At the HISS level, the H interstitial near the SiO2/Si(001) interface (model 2) (0.4 Å into the Si from interface 2, bonded to 2 Si at charge +1, bonded to 1 Si at charge -1) (remark: one site in one model; a metastable level in HSE06; its depth differs with its charge; the same calculation in HSE06 missed its lab check) shows a +1/0 trap level above the silicon valence band edge of 1.14 eV.

At the HISS level, a Si_2O≡Si• defect near the interface of the La-doped HfO2/SiO2/Si(001) stack (0.5 Å into the Si from interface 1, the upper (001) face of Si against SiO2) (remark: one site in one model; one charge is only metastable; the same calculation in HSE06 failed its lab check) shows a 0/-1 trap level above the silicon valence band edge of 1.46 eV.